Simulation summary

Cu₂NF (P4̄m2), -2.4% biaxial strain in the (001) plane, other dimensions held by PBE => electronic DOS in a window of about ±0.2 eV centered on the Fermi energy 0.322 states/eV per atom, Fermi-surface average of vF 3.503 10⁵ m/s, avg. in-plane stress (+ = tension) -5.189 GPa
In₂GaAl₂Sb₅ (Imm2) by PBE => volume per atom 32.5 Å3/atom